We ran RPBE//rev-vdW-DF2 on the reaction cyclo[CH2CH2CH2CH2CH2]* → cyclo[CH2CH2CH2CH2CH]* + H* on Rh(111) (remark: the reactant is unbound in this method, so this means little) and found that its activation barrier from the adsorbed reactant is 0.78 eV. When the decomposition of surface-bound N₂H₄ to surface-bound NH₂NH and H on Mo(110) with 7.1 coadsorbed F atoms per nm² (supercell area of 1.12 nm²) is calculated with RPBE//rev-vdW-DF2 (remark: the layer rearranges into a higher form than its reference, and a lower one may exist), the activation barrier from the adsorbed reactant is 1.02 eV, the reverse activation barrier from the separately adsorbed products is 1.52 eV and the energy of the transition state less that on the clean surface, both relative to the gas is 0.43 eV. When cyclo[C(CHCH₂)CH(O)CHCHCHCH]* → cyclo[C(CHCH)CH(O)CHCHCHCH]* + H* on Ru(10-15) is calculated with r2SCAN+rVV10//rev-vdW-DF2 (remark: the same calculation in rev-vdW-DF2 missed its lab check), the activation barrier from the adsorbed reactant is 0.83 eV. When the reaction CH3CHCH* → CH3CCH* + H* on Cu(111) is calculated with RPBE//rev-vdW-DF2, the activation barrier from the adsorbed reactant is 1.07 eV.